Calculations on Y₆Ge₁₇ (P6₃/mcm) with r2SCAN meta-GGA yield a volume of 22.1 A^3/atom. Calculations on RbK₃PO₃N (P2₁3) with r2SCAN meta-GGA yield a volume of 20.3 A^3/atom.